DFT results

Formula, Symmetry, Case, Method, Remark, Result
Co, P63/mmc, "cleavage through a sheet of S on Co sites in the (0001) plane, 4.78 S per nm² or 1 per 4 primitive cells of the plane, neutral cell, cut between atomic planes 1.98 Å apart", PBEsol, -, "rigid separation energy (at a rigid opening of 2.2 Å) 3.667 J/m²; rigid separation energy (rigidly separated, far apart) 3.943 J/m²"
silicon, Fd-3m, "decohesion at a (111) layer of zinc atoms substituting for silicon, 1.95 Zn atoms/nm² (1 per 4 primitive surface cells), charge-neutral supercell, cleaved between atomic layers 2.36 Å apart", r2SCAN, -, "rigid separation energy (at a rigid opening of 2.2 Å) 2.727 J/m²; rigid separation energy (rigidly separated, far apart) 2.852 J/m²"
copper, Fm-3m, "decohesion at a (111) layer of interstitial hydrogen atoms, 36.17 H atoms/nm² (2 per primitive in-plane cell), charge-neutral supercell, cleaved between atomic layers 2.06 Å apart", r2SCAN, the guests by themselves already part the crystal, rigid separation energy (at a rigid opening of 0.25 Å) -0.008 J/m²; rigid separation energy (at a rigid opening of 0.45 Å) 0.003 J/m²; rigid separation energy (at a rigid opening of 0.65 Å) 0.020 J/m²; rigid separation energy (at a rigid opening of 0.9 Å) 0.040 J/m²; rigid separation energy (at a rigid opening of 1.4 Å) 0.074 J/m²; rigid separation energy (at a rigid opening of 2.2 Å) 0.097 J/m²